DFT results

## orthorhombic antimony selenide in Pnma, orthorhombic, point defect Cd_Sb, Wyckoff position 4c, coordinated by 6 Se at an average distance of 2.95 Å
HSE06 results
closest cadmium–selenium distance, charge state +1: 2.66 Å
magnitude of the Cd displacement from its lattice site for defect charge +1: 0.80 Å
closest cadmium–selenium distance, charge state -1: 2.67 Å
magnitude of the Cd displacement from its lattice site for defect charge -1: 0.62 Å